Computed values

r²SCAN gives NbTa2Si6 (space group C222) a DOS near EF (about ±0.2 eV) of 0.334 states/eV per atom.

GGA-PBEsol gives MoSi2-type AlAu2 (space group I4/mmm) (-1% uniaxial strain along [001]) a DOS near EF (about ±0.2 eV) of 0.242 states/eV per atom, a mean carrier speed at the Fermi energy of 11.45 10⁵ m/s, an E_strain of 0.689 meV atom⁻¹ and a σ_uniaxial (tensile > 0) of -1.015 GPa.

BLYP gives dinickel germanide (Ni2Ge) (space group P6_3/mmc) a DOS near EF (about ±0.2 eV) of 0.675 states/eV per atom.

rSCAN gives aluminium (Al) a DOS near EF (about ±0.2 eV) of 0.364 states/eV per atom and a mean carrier speed at the Fermi energy of 15.20 10⁵ m/s.